Calculations on a 3H-decorated Si vacancy near the Si<sub>3</sub>N<sub>4</sub>/Si(001) interface (depth in Si = 3.8 Å, relative to interface 1) with HISS (remark: one site in one model; shallow levels aren't counted) yield an energetically favored charge state with E<sub>F</sub> at the VBM of silicon of 1 e and a stable charge q with the Fermi energy at the bottom of the Si conduction band of -1 e.

With transition-state theory on RPBE//r2SCAN+rVV10, we obtain for the reaction PH3(g) + Cl* → PH2* + HCl(g) (exchange with a surface group; the molecule's H atom bonds to the surface group's Cl atom, and the rest of the molecule stays on the surface) at a surface Ga atom on otherwise unpassivated GaAs(110) surface (H bonded to a neighbouring As, A = 1.35 nm² per cell) (remark: not checked against measurements; a lower path may exist; the barrier may be largely the molecule's release from another site) a base-10 logarithm of the per-site rate (s⁻¹, per free site) of barrier crossing from the gas at 1 Torr and 400 °C of -5.7, a base-10 logarithm of the per-site rate (s⁻¹, per free site) of barrier crossing from the gas at 1 Torr and 550 °C of -4.2, a base-10 logarithm of the per-site rate (s⁻¹, per free site) of barrier crossing from the gas at 1 Torr and 700 °C of -3.1, a lg(k/s⁻¹), adsorbed state → TS, at 400 °C of 2.9, a lg(k/s⁻¹), adsorbed state → TS, at 550 °C of 4.7 and a lg(k/s⁻¹), adsorbed state → TS, at 700 °C of 5.9.

With PBEsol on rescaled r2SCAN geometries, we obtain for the Cl interstitial in Ti<sub>5</sub>Si<sub>3</sub> [P6<sub>3</sub>/mcm, No. 193] (energetically preferred site, Cl with 6 neighboring Ti, referenced to Cl<sub>2</sub> gas) (remark: not checked against measurements) a solution energy without ZPE correction of -1.99 eV and a dissolution energy with r2SCAN zero-point correction of -1.95 eV.

With RPBE on rescaled r2SCAN geometries, we obtain for an extra C atom in amorphous Ti35Al15N50 (in one cell, at the highest saddle of the easiest endless path, with nearby atoms N 1.41, N 1.41, Ti 2.08, Ti 2.24, Ti 2.51 Å away, without zero-point energy) (remark: not checked against measurements; the glass itself settled at a saddle, which makes this unsure; a most stable site has a host atom moved to another place, and a lower one may have been missed; for H in metallic glasses such barriers are mostly above the measured ones; a learned potential made the glass) an E<sub>a</sub> for diffusion of 3.02 eV.

Calculations on the elementary step SiH<sub>3</sub>CH<sub>3</sub>* → SiH<sub>2</sub>CH<sub>3</sub>* + H* on the Co/Si-terminated CoSi(100) surface precovered by 0.6 iPr-dad nm⁻² (1.56 nm² cell, iPr-dad: 1,4-diisopropyl-1,4-diazabutadiene) with harmonic transition-state theory on optB88-vdW//rev-vdW-DF2 (remark: the same calculation in rev-vdW-DF2 missed its lab check on clean surfaces' barriers) yield a log₁₀(k_−1/s⁻¹), reverse step, per site with θ = 1 for each reacting adsorbate, T = 300 °C of 7.7 and a log10 of the reactive sticking coefficient at 300 °C, neglecting site blocking by the layer of 0.0.

Calculations on dissociation of adsorbed cyclo[CH<sub>2</sub>CH<sub>2</sub>CH<sub>2</sub>CH<sub>2</sub>CH<sub>2</sub>CH<sub>2</sub>CH<sub>2</sub>CH<sub>2</sub>] into cyclo[CH<sub>2</sub>CH<sub>2</sub>CH<sub>2</sub>CH<sub>2</sub>CH<sub>2</sub>CH<sub>2</sub>CH<sub>2</sub>CH]* and H* on Ir(100) with rev-vdW-DF2 (remark: this method missed its lab check) yield a forward activation barrier from the adsorbed reactant of 0.41 eV and an apparent activation barrier, referenced to the gas-phase reactant of -0.45 eV.

With DFT (r2SCAN), we obtain for an O atom (bonded to 2 In and 1 Ga; 3.24 Å from the defect) at two interstitial H from a split H2 (charge 0; as one H on metal and a hydroxyl; the metals nearest to either H are In at 1.8 Å, Ga at 2.6 Å, In at 2.7 Å, In at 2.7 Å and In at 2.8 Å) in amorphous ternary oxide containing indium and gallium in a mole ratio of 2 to 1 (remark: such values missed their lab check; a learned potential made the glass) a ¹⁷O NMR quadrupolar coupling parameter C_Q of 4.25 MHz and a η<sub>Q</sub> of 0.79.

Calculations on an O atom (bonded to 3 Ga at 1.81 to 1.91 Å) in amorphous In-Ga oxide (In:Ga = 1:5) (defect-free, quenched sample 6) with DFT (r2SCAN) (remark: such values missed their lab check; a learned potential made the glass) yield a ¹⁷O NMR quadrupolar coupling parameter C_Q of 4.93 MHz and a η<sub>Q</sub> of 0.55.

With HSE06 (relaxed in HSE06), we obtain for the Cl_O defect in a-In-Ga-Zn-O with a cation ratio of In:Ga:Zn = 2:1:1 (site-averaged value) (remark: a learned potential made the glass; not checked against measurements; the sites that gave a value needn't be typical) a Fermi level, counted upwards from the conduction band minimum, at which the ion takes two electrons and parts into a neutral O vacancy and a distant ion (charge +1) of 0.33 eV.

Calculations on the reaction PH2C(CH3)3(g) → PHC(CH3)3* + H* (dissociative adsorption; PHC(CH3)3 goes to the Al atom and H to the Sb atom) at two bonded surface atoms (bare Al and bare Sb) on bare AlSb(110) (surface supercell of 1.61 nm²) with transition-state theory on ωB97M-V//r2SCAN+rVV10 (remark: r2SCAN+rVV10 missed its lab check on barriers) yield a lg(k/s⁻¹), adsorbed state → TS, at 400 °C of 0.3, a lg(k/s⁻¹), adsorbed state → TS, at 550 °C of 2.7 and a lg(k/s⁻¹), adsorbed state → TS, at 700 °C of 4.3.

With HSE06 on r2SCAN geometries, we obtain for an In atom (with a share of the trapped electrons; neighbours O at 2.17, 2.18, 2.18 and 2.33 Å; nearest metal Ga at 2.68 Å; 1.81 Å from the defect) at an O vacancy (charge 0; the missing O was bonded to 1 In, 2 Ga and 1 Zn; nearest metals Ga at 1.8 Å, In at 1.8 Å, Zn at 2.5 Å, Ga at 2.5 Å and Ga at 3.5 Å) in In-Ga-Zn oxide (amorphous, 3:2:1 metal atomic ratio) (remark: such values missed their lab check, which had only other elements; a learned potential made the glass) a quadrupole coupling constant C_Q of ¹¹⁵In of -235 MHz and a η<sub>Q</sub> of 0.31.

Calculations on a Si atom (in C4H13N2Si; bonded to H and 2 N, and to O of the surface) of the adsorbed product of the step O-H* + SiH(NMe2)3 → O-SiH(NMe2)2* + HNMe2 on Ge(100)-(2×1) slab with one OH at the same end of every dimer in a row and one H at the opposite end (at a coverage of 0.78/nm²) with r2SCAN+rVV10 (remark: the product may have lower forms) yield a bond length d(Si-H) of 1.49 Å, a minimum Si–N bond length of 1.70 Å, a max. Si-N bond distance of 1.73 Å, a length of the Si-O bond to the substrate of 1.63 Å and a height h above the top non-H atom of the adsorbate-free slab of 0.7 Å.

Calculations on the reaction O-Cr(acac)2* + H2O → O-Cr(OH)(acac)* + Hacac (co-reactant's ligand exchange; following O-H* + Cr(acac)3 → O-Cr(acac)2* + Hacac; the grafted Cr is bonded to one O and one OH of the surface) on hydroxylated α-cristobalite SiO<sub>2</sub>(101) with 4.9 single silanols per nm² (surface supercell of 1.63 nm²) with transition-state theory on rev-vdW-DF2//r2SCAN+rVV10 (remark: r2SCAN+rVV10 missed its lab check on barriers; a lower path may exist; the products lie above the transition state; the saddle may be that of another motion) yield a lg(k/s⁻¹), adsorbed state → TS, at 300 °C of 3.0 and a lg(k/s⁻¹), adsorbed state → TS, at 400 °C of 4.5.

With hybrid DFT (HSE06), we obtain for Co on Ga's site in β-Ga2O3 [C2/m] (on the Ga site with 6 O neighbours at a mean 2.00 Å, net spin 0 μB at charge 0 and 1 μB at charge -1, in a metastable form at charge -1) (remark: the spin is unsure; a lower electronic state was found) a mass-weighted lattice relaxation ΔQ between the 0 and -1 charge states of 1.93 amu^½ Å and a maximum ionic displacement between the 0 and -1 charge states of 0.20 Å.

Calculations on a single H_Si substitution 5.1 Å below the Si-terminated (021) surface of C49-TiSi<sub>2</sub> (axes a < c < b, H sits at the side of the vacancy, whose formation is included) with r2SCAN+rVV10 on rescaled rev-vdW-DF2 geometries (remark: the same calculation in rev-vdW-DF2 missed its lab check on pure metals; the real surface would probably be partly covered by its own adatoms) yield an E<sub>f</sub>(H_Si) with μ_H = ½ E(H<sub>2</sub>, g) and μ_Si from bulk Si of 1.88 eV.

With PBEsol with a finer k-mesh on r2SCAN+rVV10 geometries, we obtain for a polar orthorhombic Hf<sub>0.5</sub>Zr<sub>0.5</sub>O<sub>2</sub>(001) thin film (space group Pca2_1) with cobalt-terminated CoSi<sub>2</sub>(001) top and bottom electrodes shorted together (single-domain ordered alloy with 8 cation layers, abrupt contacts to fluorite-type CoSi<sub>2</sub> strained to the film's lattice, zero of polarization at cubic fluorite) (remark: the same calculation in r2SCAN+rVV10 missed its lab check; the electrode is strained by up to 5.1%; includes any change in the interface's bonding) a change in electron Schottky barrier height on polarization reversal (P away from minus toward the electrode) of -1.45 eV.

Calculations on As_S-doped HfS<sub>2</sub> (P-3m1) at 5.56% site fraction, 1.7×10²¹ As/cm³ (layered crystal in bulk form, neutral dopant superlattice, r2SCAN+rVV10 cell parameters of the undoped host, SOC excluded) with r2SCAN on r2SCAN+rVV10 geometries (remark: not checked against measurements; its carriers are neither clearly free nor bound; the valence band edge is ill-defined) yield an energy shift upon doping of the lowest component of the split valence band maximum of -0.278 eV, a spectral weight carried by the lowest component of the split valence band maximum of 40 %, a shift of the second-lowest VBM sublevel (doped − undoped) of 0.565 eV and a spectral weight of the second-lowest VBM-derived level of 53 %.

With ωB97X-D3(BJ), we obtain for an intermediate of the gas-phase ligand exchange TaCp(CO)4 + AlH3 → TaH(CO)4 + AlH2Cp (singlet, with both the old and the new bonds) a r_Al–C (bond formed during the reaction) of 2.13 Å and a Mayer bond order (MBO) of the Al–C bond created during the reaction of 0.68.

Calculations on Ge on Al's site at the threading screw (c-type) dislocation in AlN [P63mc] (Burgers vector [0001], line along [0001], lowest core structure found, one defect per 10.0 Å of line) with dielectric-dependent r2SCAN hybrid on r2SCAN geometries (remark: the same calculation in r2SCAN missed its lab check in Si) yield an E<sub>b</sub> to the dislocation (q = +1, E<sub>b</sub> > 0 attractive) of 0.45 eV.

Calculations on gaseous Mo(OMe) (name: methoxomolybdenum) with binary-encounter-Bethe (BEB) theory on G0W0 levels//ωB97X-D3(BJ) (remark: not checked against measurements) yield an electron-impact total ionization cross section (TICS) at 50 eV of 11.6 Å², an electron-impact total ionization cross section (TICS) at 70 eV of 12.0 Å², an electron-impact total ionization cross section (TICS) at 100 eV of 11.6 Å², an electron-impact total ionization cross section (TICS) at 200 eV of 9.23 Å², an electron-impact total ionization cross section (TICS) at 500 eV of 5.45 Å² and an electron-impact total ionization cross section (TICS) at 1000 eV of 3.31 Å².

Calculations on the nearest metal to an H on metal at an O vacancy holding one H (charge +1) in In-Ga-Zn oxide (amorphous, 1:3:2 metal atomic ratio) with LAK ΔSCF on r2SCAN geometries (remark: not checked against measurements; a learned potential made the glass; without the cell's charged background, about 0.2 eV higher per unit of positive charge) yield an average Zn 2p binding energy shift for 4 sites occupied by Zn, with respect to the Zn average in the defect-free film of 0.33 eV, a Zn 2p XPS binding-energy shift from the element's average in the defect-free film (lowest of 4 sites occupied by Zn) of 0.16 eV and a Zn 2p core-level binding energy shift relative to the Zn average in the defect-free film (maximum over 4 sites where the atom is Zn) of 0.54 eV.

Calculations on Mn on Hf's site in HfSiO4 [I41/amd] (charge +2, spin 5/2, about Cs symmetry, nucleus: Hf with 8 O at 2.07 to 2.34 Å, 3.37 Å from the atom with the most spin) with r2SCAN on HSE06 geometries (remark: hardly checked against measurements for such a metal; the isotropic part lacks core polarization) yield a ¹⁷⁷Hf isotropic hyperfine parameter a<sub>iso</sub> of 1.93 MHz and an axial part (A∥ − A<sub>iso</sub>)/2 of the ¹⁷⁷Hf hyperfine tensor of 0.22 MHz.

Calculations on Ca on Zr's site next to a vacancy of O in monoclinic ZrO2 [P21/c] (charge -1, spin 1/2, on the O site with 3 Zr at a mean 2.09 Å, about C1 symmetry, nucleus: Zr with 7 O at 2.06 to 2.27 Å, 3.4 Å from the atom with the most spin) with r2SCAN on HSE06 geometries (remark: not checked against measurements) yield an e²qQ/h (⁹¹Zr) of -26.2 MHz.

Calculations on an O atom (bonded to 1 Ga and 2 Zn at 1.83 to 1.98 Å) in In-Ga-Zn oxide (amorphous, 1:1:4 metal atomic ratio) (pristine structure from quench run 6) with DFT (r2SCAN) (remark: such values missed their lab check; a learned potential made the glass) yield a ¹⁷O NMR quadrupolar coupling parameter C_Q of 4.74 MHz and a η<sub>Q</sub> of 0.15.

With DD-r2SCAN, we obtain for a S-for-N substitution neighboring an O-for-N substitution in hexagonal GaN (total magnetic moment 1 μB for q = +1 and 0 μB for q = 0) (remark: one charge is never the lowest (negative U); the pair isn't bound at some charges; from an extrapolated curve; such values missed their lab check) an E<sub>rel</sub> (q = 0, from the q = +1 geometry) of 0.89 eV.

With hybrid DFT (HSE06), we obtain for Ni on Ti's site in Pb2ZrTiO6 [R3m] (remark: less sure for a partly filled d or f shell; a charge may not be stable; the carriers may be the host's own; the host's gap is unsure; this method missed its lab check) a charge-state transition level (2−/4−) referenced to the VBM of 3.85 eV and a charge-state transition level (2−/4−) under the CBM of 0.07 eV.

Calculations on gaseous GeMe(OH)2 (name: dihydroxo(methyl)germanium) with binary-encounter-Bethe (BEB) theory on G0W0 levels//ωB97X-D3(BJ) (remark: not checked against measurements) yield an electron-impact total ionization cross section (TICS) at 10 eV of 0.176 Å², an electron-impact total ionization cross section (TICS) at 12 eV of 0.424 Å², an electron-impact total ionization cross section (TICS) at 15 eV of 1.40 Å², an electron-impact total ionization cross section (TICS) at 20 eV of 3.70 Å², an electron-impact total ionization cross section (TICS) at 30 eV of 7.03 Å² and an electron-impact total ionization cross section (TICS) at 50 eV of 9.89 Å².

With r2SCAN+rVV10//rev-vdW-DF2, we obtain for Si<sub>3</sub>H<sub>8</sub>* → SiH<sub>3</sub>SiH<sub>2</sub>* + SiH<sub>3</sub>* on Si/TaSi<sub>2</sub>(10-12) (Si-terminated substrate, 11.8 added Si/nm²) (A = 1.53 nm²) (remark: the same calculation in rev-vdW-DF2 missed its lab check on clean surfaces' barriers; it binds differently on the clean surface; the clean surface's value is doubtful) a transition-state energy relative to that on the clean surface, both referenced to the gas phase of 1.77 eV.

With RPBE//r2SCAN+rVV10, we obtain for the reaction Sn* + 4 F* + 4 HCOOH(g) → Sn vacancy + Sn(HCOO)4(g) + 4 HF(g) at a top Sn atom (originally bonded to 6 F) on (001) SnF<sub>4</sub> surface (cell area 1.65 nm²) (remark: r2SCAN+rVV10 missed its lab check on which materials etch) a ΔE<sub>overall</sub> per atom removed of 1.85 eV.

Calculations on a Ge dangling bond (backed by two Ge and one Si) near the interface of SiO2 on relaxed Si0.25Ge0.75(001) (0.5 Å into the Si0.25Ge0.75 from interface 2, total charge 0, reaction: Ge-H + H2O → Ge-OH + H2) with RPBE (remark: one path at one site in one model; not checked against measurements) yield a forward energy barrier of 1.99 eV.

Calculations on S-covered Au(100) at a coverage of 17.8 S atoms/nm², starting from the clean surface (cell area 1.34 nm²) with RPBE//r2SCAN+rVV10 (remark: a rebuilt layer, which a real surface needn't reach; r2SCAN+rVV10 missed its lab check on level shifts) yield a work function of 5.65 eV and a work function change relative to the unmodified surface of 0.80 eV.

Calculations on an Y-for-Al substitution neighboring a N-for-O substitution in sapphire (Al<sub>2</sub>O<sub>3</sub>) (charge state +1, C1 symmetry) with HSE06 at r2SCAN's lattice yield a bond length r(N–O) in the defect centre of 1.528 Å.